Calculated properties

adsorbed CH3CH2CHC on Mo(110); optB88-vdW//rev-vdW-DF2 (remark: the same calculation in rev-vdW-DF2 missed its lab check; some starts fell apart, so it may be short-lived); formation energy relative to CH4(g) and H2(g): 2.29 eV
hydroxylated wurtzite ZnO(0001) (5.6 bridging OH/nm²), gain peak (mostly the O-H stretch of OH bonded to three Zn) in the infrared difference spectrum (after less before, reacting groups only, field normal to the surface, 20 cm-1 line width) of the step O-H* + MoO2Cl2 → O-MoO2Cl* + HCl, cell area 1.1 nm²; r2SCAN+rVV10 (remark: such values missed their lab check in r2SCAN+rVV10; the slab has an unscreened polarization field; the product may have lower forms); wave number (harmonic): 3785 1/cm
C at the Σ13 (510)[001] symmetric tilt grain boundary in fcc Cu, interstitial, 1.02 solute atoms per nm²; r2SCAN + Landauer transport (remark: this method missed its lab check on pure metals' clean boundaries; may not be converged); added area-specific resistance vs. the undoped boundary: 0.13 fΩ m²; area-specific resistance: 0.242 fΩ m²; average electron reflection coefficient: 21.5 %; Landauer conductance per unit area: 0.8871 ×10¹⁵ S/m²
a-ZrO2/a-Al2O3 stack, O atom (bonded to 4 Zr at 2.10 to 2.43 Å; 1.1 Å into the amorphous ZrO2 from the interface) in a stack; HSE06 ΔSCF (remark: atoms' shifts narrowly missed their lab check; one small model of the interface); core-level shift (CLS) of O 1s from its mean binding energy at interior sites of the amorphous ZrO2: 0.61 eV
CHOH on CO-precovered Rh(111) (9.9 CO/nm²), surface cell area 1.01 nm²; RPBE//rev-vdW-DF2 (remark: the same calculation in rev-vdW-DF2 missed its lab check on clean surfaces); formation energy relative to CH4(g), H2O(g) and H2(g): 2.58 eV; adsorption energy relative to that on the clean surface (positive = destabilized): 0.67 eV
bare Ru(0001), Si atom (in H3NSi3; bonded to H and N, and to 3 Ru of the surface) of reacted trisilylamine (split into H6NSi3 (on Ru) and 3 × H (on Ru)), coverage 0.99 per nm²; r2SCAN ΔSCF on r2SCAN+rVV10 geometries (remark: its lab check passed, but had no case like this; other products may be lower); Fermi-referenced Si 2p3/2 XPS binding energy calibrated to a single measured peak: 99.99 eV
amorphous InGaZnO4 (a-InGaZnO4), Ga atom (with a share of the trapped electrons; neighbours O at 1.94, 2.00, 2.01 and 2.25 Å; nearest metal Ga at 3.10 Å; 1.8 Å from the defect) at an O vacancy (charge 0; the missing O was bonded to 1 In, 1 Ga and 1 Zn; nearest metals Ga at 1.8 Å, In at 2.1 Å, Zn at 2.4 Å, Ga at 2.8 Å and Ga at 3.2 Å); r2SCAN (remark: such values missed their lab check; a learned potential made the glass; it may ionize in a larger cell); ⁷¹Ga C_Q: -15.0 MHz; η (EFG): 0.30
non-crystalline Si4O5N2, one He atom, at the bottleneck of one simulation cell, within a ring of 6 Si, 3 N and 3 O, centered 2.04 Å from the nearest atom of the unperturbed glass, shortest contact He···O 2.27 Å; PBE0-D3(BJ) on r2SCAN+rVV10 geometries (remark: not checked against measurements; a learned potential made the glass); activation energy for permeation, from the gas phase to the top of the easiest path through the glass: 0.32 eV; bottleneck energy of the easiest diffusion path through the glass, relative to the most stable site: 0.37 eV
zinc-blende GeSi (F-43m), K on Si's site; DD-RSH-CAM (remark: this charge state isn't settled); minimum K–Ge interatomic distance in charge state -2: 2.95 Å; Δr(K) from the lattice site, q = -2: 1.38 Å
gas-phase protolysis Ir(MeCp)(chd) + N2H4 → Ir(NH2NH)(chd) + MeCpH, MeCpH: 1-methylcyclopentadiene, chd: 1,3-cyclohexadiene; PBE0-D3(BJ)//ωB97X-D3(BJ) (remark: the same calculation in ωB97M-V missed its lab check on activation energies; the saddle lies below the separated products); enthalpy of activation at 298 K (singlet pathway, from separated reactants): 131.9 kJ/mol
surface reaction SiI3OC(CH3)(CHC(CH3)(O))(ads) → SiI2OC(CH3)(CHC(CH3)(O))(ads) + I(ads) on CsCl-type RuSi(110) with Ru/Si termination; harmonic transition-state theory on optB88-vdW//rev-vdW-DF2 (remark: the same calculation in rev-vdW-DF2 missed its lab check on barriers; it probably has a faster way to split); log10 of the reverse rate constant in s⁻¹ at 300 °C, per site at unit coverages: -5.0; log10 of the fraction of gas-phase collisions with the surface that lead to reaction at 300 °C: 0.0
zinc-blende InP (F-43m), Gd on In's site, with the pure elements as reservoirs; rev-vdW-DF2 with HSE06 band edges (remark: the guest's 4f shell is frozen; not checked against measurements); formation energy for EF in the middle of the band gap: -1.05 eV; most stable charge state with the Fermi level at midgap: 0.00 e